Simulation summary

amorphous Ga2O3, Ga atom (neighbours O at 1.93, 1.94, 1.98, 2.03 and 2.12 Å; nearest metal Ga at 2.99 Å; 4.5 Å from the defect) at an O vacancy (charge +1; the missing O was bonded to 3 Ga; nearest metals Ga at 1.7 Å, Ga at 1.9 Å, Ga at 2.1 Å, Ga at 3.0 Å and Ga at 3.5 Å); HSE06 on r2SCAN geometries (remark: not checked against measurements; a learned potential made the glass; this method's Ga and In couplings were 30 to 70% too small in two measured radicals; the isotropic part lacks core polarization; this form is never the stable one in HSE06); isotropic ⁶⁹Ga hyperfine coupling 81.0 MHz; principal ⁶⁹Ga hyperfine value (smallest in size) 77.0 MHz; principal ⁶⁹Ga hyperfine value (middle in size) 77.0 MHz; principal ⁶⁹Ga hyperfine value (largest in size) 89.0 MHz
amorphous InGaZnO4 (cooled at 270 K/ps), Ga atom (neighbours O at 1.80, 1.82 and 1.83 Å; nearest metal Zn at 3.11 Å; 1.75 Å from the defect) with the most spin in its sphere at an O vacancy (charge +1; the missing O was bonded to 1 In, 1 Ga and 2 Zn; nearest metals Ga at 1.8 Å, Zn at 2.1 Å, In at 2.3 Å, Zn at 2.7 Å and Ga at 3.5 Å); r²SCAN (remark: not checked against measurements; a learned potential made the glass; it may ionize in a larger cell; this method's Ga and In couplings were 30 to 70% too small in two measured radicals; the isotropic part lacks core polarization; this form is never the stable one in HSE06); isotropic ⁶⁹Ga hyperfine coupling 1016 MHz; principal ⁶⁹Ga hyperfine value (smallest in size) 970 MHz; principal ⁶⁹Ga hyperfine value (middle in size) 971 MHz; principal ⁶⁹Ga hyperfine value (largest in size) 1108 MHz